crystal & symmetry & theory & formation energy per atom [eV/atom] \\
\hline
Sc2AgSi2 & P4/mbm & HSE06 & -0.69 \\